According to DFT-r2SCAN, Ti8Fe2ZnCd (I4/mmm) has a volume of 16 Å³ per atom.

At the r2SCAN0 level, Na₃Ag₃Sb₂ (R3̄m) shows a volume of 26 Å³ per atom.

At the SG4 level, Pd₂PtSn₄ (C2/m) shows a volume of 20 Å³ per atom.

At the r2SCAN+D4 level, CuInSiS4 (I-4) (-0.5% biaxial strain in the (001) plane) shows a volume of 21 Å³ per atom.